| crystal | system | method | lowest Hirshfeld ligand spin population ρ<sub>s</sub>(CH3) | highest Hirshfeld spin population among the methyl ligands |
|---|---|---|---|---|
| gaseous V(O)Me3⁻ | doublet, anion of: trimethyloxovanadium | ωB97X-D3(BJ) | 0.02 | 0.03 |
| gaseous BHMe2⁺ | doublet, cation of: dimethylborane | ωB97X-D3(BJ) | 0.06 | 0.48 |